Calculated properties

- HfNb3Si2C6 [P3m1, trigonal]: HSE (remark: doubtful: it includes the strain energy of another functional's geometry) energy of formation 0.01 eV per atom
- Zn4S2SeTe [P3m1, trigonal]: GGA-PBEsol calculated band gap 0.27 eV
- rubidium calcium manganese telluride Rb2CaMn2Te4 [C2/m, monoclinic]: GGA-PBEsol net moment 0.00 μB per atom
- chromium silver nitride Cr2AgN [Pmmn, orthorhombic]: HSE12 (remark: not the ground state) largest spin moment on one atom 2.945 μB
- magnesium cadmium mercury sulfide Mg4CdHgS6 [P2/m, monoclinic]: SCAN hole mass (harmonic mean over directions) 0.637 m_e
- Ta2Cr3C2N3 [P3m1, trigonal], on the lattice of Ta2Mo3C2N3: GGA-PBEsol density of states within about 0.2 eV of the Fermi level 0.315 states/eV per atom
- Zr4RhMn [I422]: PET-OMat-S (machine-learned potential) energy of formation -0.29 eV per atom
- CaMg2Au2 intermetallic [I4/mmm, tetragonal]: MACE-MPA-0 (machine-learned potential) energy of formation -0.62 eV per atom
- barium zinc phosphide Ba2ZnP2 [Cmc21, orthorhombic]: r²SCAN calculated band gap 0.30 eV
- magnesium cadmium selenide MgCdSe2 [Amm2, orthorhombic], +1% biaxial strain in the (100) plane, other dimensions held: HSE calculated band gap 2.30 eV
- niobium molybdenum nitride NbMo5N3 [P3m1, trigonal]: HSE calculated band gap 0.00 eV
- Sr2Au4AgSn3 [P-4m2], +1% biaxial strain in the (001) plane: HSE calculated band gap 0.00 eV
- FeCo2Pt4Ni [P2/m], +0.5% biaxial strain in the (100) plane: r²SCAN net moment 1.22 μB per atom
- NiCu6 intermetallic [C2/m, monoclinic], +1.5% uniaxial strain along [010]: HSE volume 11.7 Å³ per atom
- PbS [Cmcm], at 4 GPa: HSE calculated band gap 1.43 eV [experiment: PbS (NaCl type, Fm-3m) at ambient pressure: band gap = 0.42 eV (300 K, direct)]
- SbPTe [P4/nmm, tetragonal]: r2SCAN+D3(BJ) (remark: doubtful) density of states within about 0.2 eV of the Fermi level 0.533 states/eV per atom